rhombohedral intermetallic Cr₇Tc in R3̄m, rhombohedral was studied in DFT-r2SCAN, where its V/N equals 13 Å³/atom.

La vacancy in La3SnO6 in R-3 was studied in r²SCAN, against HSE06's band edges, where its defect donor level below the conduction band edge equals 1.73 eV, its E_A − E_V equals 1.58 eV and its distance of the deepest charge transition level from the closer band edge equals 1.58 eV.

tetragonal intermetallic TiMnIr₂ in P4/mmm, tetragonal was studied in DFT-r2SCAN, where its root mean square Fermi velocity equals 5.39 10⁵ m/s, its plasma energy along the a direction equals 3.46 eV, its plasma frequency ω_p along b equals 3.46 eV and its unscreened plasma frequency along c equals 4.92 eV.

tetragonal intermetallic MgNb₂Al₄ in I4/mmm, tetragonal was studied in DFT-r2SCAN, where its V/N equals 18 Å³/atom.

Within DFT-r2SCAN, a sulfur interstitial in orthorhombic Ba₅Ga₆O₁₄ (barium gallium oxide) in Cmc2₁, orthorhombic (remark: for that concentration alone) is found to have a binding energy E_b of one inserted S atom of -1.34 eV.

monoclinic Zr₆As₂O in C2/m, monoclinic was studied in DFT-PBEsol, where its ΔE_f equals -1.3 eV/atom.

tetragonal Ag₂ZnGeTe₄ in I4̄, tetragonal was studied in the study of doping limits (r²SCAN, against HSE06's band edges), where its E_C − E_F at the n-type doping limit equals 0.21 eV and its p-type pinning energy relative to the VBM equals -0.13 eV.

A (112̄0) slab of rhombohedral CdAlSbTe in R3m, rhombohedral was studied in the study of adsorption in HSE06 (starting from r²SCAN+rVV10's structures), where its adsorption energy E_ads of H at the HSE06 level equals 0.40 eV.

ilmenite-type CaSnO₃ was studied in DFT-HSE06, where its ΔE_f equals -2.3 eV/atom.

Ba2H3I in P-3m1 was studied in DFT-r2SCAN, where its ΔE_f equals -1.1 eV/atom.

Within RPBE, a (111) slab of orthorhombic PrSnGe (praseodymium tin germanide) in Cmcm, orthorhombic is found to have a DFT-RPBE adsorption energy E_ads of N of 0.18 eV.

A (112) slab of orthorhombic TiNiSi in Pnma, orthorhombic (ISPIN = 1) was studied in DFT-r2SCAN, where its surface energy equals 2.4 J m⁻².